DFT results

We ran r2SCAN on r2SCAN+rVV10 geometries on a C atom (bonded to 3 H and C; one of 3 alike) of intact adsorbed AlEt3 on α-cristobalite SiO2(101) surface with 2.4 OSi(CH3)3 and 2.4 OH groups per nm² (adsorbate coverage of 0.61 per nm²) (remark: one of several forms of this termination) and found that its Q_Bader of C (ground state) is -0.01 e, its Bader charge of C with the core hole (hole charge included) is -1.06 e, its ΔN_Bader of the adsorbate (core-hole state minus ground state, overestimates charge transfer) is 0.09 and its initial-state C 1s CLS range over like atoms (max − min) is 0.41 eV.